Calculated properties

reaction AlHCl2(g) → AlHCl(g) + Cl(g) by PBE0-D3(BJ)//ωB97X-D3(BJ) (remark: not checked against measurements) → bond dissociation energy D_0 4.92 eV
reaction RuOF4(g) → RuOF3(g) + F(g) by ωB97M-V//ωB97X-D3(BJ) (remark: not checked against measurements) → bond dissociation energy D_0 2.76 eV
fragmentation of MnS into manganese and sulfur atoms in the vapor phase by ωB97M-V//ωB97X-D3(BJ) (remark: not checked against measurements) → bond dissociation energy D_0 2.72 eV
reaction MnI(CO)(g) → Mn(CO)(g) + I(g) by r2SCAN-D4//ωB97X-D3(BJ) (remark: not checked against measurements; a ligand is only loosely held, with no true bond) → bond dissociation energy D_0 3.78 eV
gas-phase dissociation InH2(OSiMe3) → InH2 + OSiMe3 by CCSD(T)//ωB97X-D3(BJ) (remark: not checked against measurements) → bond dissociation energy D_0 4.27 eV
gas-phase dissociation GeMe2(NH2) → GeMe(NH2) + CH3 by CCSD(T)//ωB97X-D3(BJ) (remark: not checked against measurements) → bond dissociation energy D_0 1.46 eV
the gas-phase dissociation MoCl2(NMe2) → MoCl2 + NMe2 by PBE0-D3(BJ)//ωB97X-D3(BJ) (remark: not checked against measurements) → bond dissociation energy D_0 3.32 eV
removal of NCO from gaseous YCl2(NCO) to leave YCl2 by PBE0-D3(BJ)//ωB97X-D3(BJ) (remark: not checked against measurements) → bond dissociation energy D_0 5.24 eV